Task: estimate the DFT-r2SCAN result for Rh8RuOs (space group P2/m, no. 10).
Answer: d_min(Os–first shell) 2.661 angstrom and distance from osmium to the furthest atom in its first coordination sphere 2.685 angstrom